First-principles data

bismuth scandate (BiScO3) in No. 161 / r2SCAN meta-GGA / lattice thermal conductivity in its best direction at 300 K by the Boltzmann equation in r2SCAN 3.54 W/(m K) / free path beyond which half of the heat is carried at 300 K by the Boltzmann equation in r2SCAN 38.3 nm / mean lattice thermal conductivity with one isotope of each element at 300 K by the Boltzmann equation in r2SCAN 3.41 W/(m K)
cubic lithium zinc antimonide, temperature: 300 / r2SCAN meta-GGA / lattice thermal conductivity in its best direction at 300 K by the Boltzmann equation in r2SCAN 4.56 W/(m K) / lattice thermal conductivity in its worst direction at 300 K by the Boltzmann equation in r2SCAN 4.56 W/(m K) / ratio of the best direction's lattice thermal conductivity to the worst's at 300 K by the Boltzmann equation in r2SCAN 1.00 / mean lattice thermal conductivity with one isotope of each element at 300 K by the Boltzmann equation in r2SCAN 4.63 W/(m K) / mean width of the phonons, as a share of their frequency, at 300 K by the Boltzmann equation in r2SCAN 2.3 % / free path beyond which half of the heat is carried at 300 K by the Boltzmann equation in r2SCAN 16.1 nm
Na2Zn(CO3)2 in R-3 / r2SCAN meta-GGA / lattice thermal conductivity in its best direction at 300 K by the Boltzmann equation in r2SCAN 2.73 W/(m K) / free path beyond which half of the heat is carried at 300 K by the Boltzmann equation in r2SCAN 8.2 nm / mean lattice thermal conductivity with one isotope of each element at 300 K by the Boltzmann equation in r2SCAN 2.65 W/(m K)
marcasite-type FeP2 in Pnnm / r2SCAN meta-GGA / lattice thermal conductivity in its best direction at 300 K by the Boltzmann equation in r2SCAN 88.93 W/(m K) / free path beyond which half of the heat is carried at 300 K by the Boltzmann equation in r2SCAN 65.4 nm / mean lattice thermal conductivity with one isotope of each element at 300 K by the Boltzmann equation in r2SCAN 82.56 W/(m K)
K4CdP2 in No. 166, temperature: 300 / r2SCAN+rVV10 / lattice thermal conductivity in its best direction at 300 K by the Boltzmann equation in r2SCAN 1.56 W/(m K) / lattice thermal conductivity in its worst direction at 300 K by the Boltzmann equation in r2SCAN 1.39 W/(m K) / ratio of the best direction's lattice thermal conductivity to the worst's at 300 K by the Boltzmann equation in r2SCAN 1.12 / mean lattice thermal conductivity with one isotope of each element at 300 K by the Boltzmann equation in r2SCAN 1.51 W/(m K) / mean width of the phonons, as a share of their frequency, at 300 K by the Boltzmann equation in r2SCAN 3.9 % / free path beyond which half of the heat is carried at 300 K by the Boltzmann equation in r2SCAN 25.6 nm
NaMgAs in No. 129 / r2SCAN meta-GGA / lattice thermal conductivity in its best direction at 300 K by the Boltzmann equation in r2SCAN 2.81 W/(m K) / free path beyond which half of the heat is carried at 300 K by the Boltzmann equation in r2SCAN 8.2 nm / mean lattice thermal conductivity with one isotope of each element at 300 K by the Boltzmann equation in r2SCAN 2.42 W/(m K) / share of the heat-carrying phonons' scattering that is by four-phonon collisions at 300 K by the Boltzmann equation in r2SCAN 20 % / lattice thermal conductivity along a at 300 K by the Boltzmann equation in r2SCAN 2.81 W/(m K) / lattice thermal conductivity along b at 300 K by the Boltzmann equation in r2SCAN 2.81 W/(m K)